Computed values

- CsTl2NbBr8 in P2/m: r2SCAN+rVV10 electron density of states mass 3.9 m_e, effective density of conduction states at 300 K 1.9e+20 per cm³, distance to the next conduction band 0.03 eV, hole mass 0.90 m_e, hole density of states mass 1.7 m_e, effective density of valence states at 300 K 5.6e+19 per cm³
- C15H16O4 in P2_1, No. 4: r2SCAN+rVV10 electron density of states mass 9.5 m_e, effective density of conduction states at 300 K 7.4e+20 per cm³, distance to the next conduction band 0.00 eV, hole mass 2.9 m_e, hole density of states mass 5.4 m_e, effective density of valence states at 300 K 3.2e+20 per cm³
- Rb2Sr2TeO6 in C2/m, No. 12: r²SCAN electron density of states mass 0.49 m_e, effective density of conduction states at 300 K 8.7e+18 per cm³, distance to the next conduction band 2.66 eV, hole mass 5.2 m_e, hole density of states mass 5.9 m_e, effective density of valence states at 300 K 3.6e+20 per cm³
- K3GdAs2S8 in C2/c, No. 15: r2SCAN+rVV10 electron density of states mass 0.98 m_e, effective density of conduction states at 300 K 2.4e+19 per cm³, distance to the next conduction band of its spin 0.29 eV, distance to the conduction bottom of the other spin 0.00 eV, hole mass 1.4 m_e, hole density of states mass 1.3 m_e
- CsNaF3 in C2/m, No. 12: r²SCAN electron density of states mass 32 m_e, effective density of conduction states at 300 K 4.6e+21 per cm³, hole mass 16 m_e, hole density of states mass 18 m_e, effective density of valence states at 300 K 1.9e+21 per cm³, distance to the next valence band 0.00 eV
- ZnCr2PaO8 in F222: r2SCAN+U electron density of states mass 10 m_e, effective density of conduction states at 300 K 8e+20 per cm³, distance to the next conduction band of its spin 0.50 eV, distance to the conduction bottom of the other spin 0.80 eV, hole mass 4.4 m_e, hole density of states mass 9.4 m_e
- yttrium(III) telluride in P2_1/m, No. 11: r2SCAN+rVV10 electron density of states mass 2.1 m_e, effective density of conduction states at 300 K 7.6e+19 per cm³, distance to the next conduction band 0.00 eV, hole mass 0.62 m_e, hole density of states mass 0.86 m_e, effective density of valence states at 300 K 2e+19 per cm³
- Gd2Hf2O5S2 in I4/mmm, No. 139: r²SCAN electron density of states mass 1.9 m_e, effective density of conduction states at 300 K 6.3e+19 per cm³, distance to the next conduction band of its spin 0.28 eV, hole mass 0.81 m_e, hole density of states mass 2.6 m_e, effective density of valence states at 300 K 1.1e+20 per cm³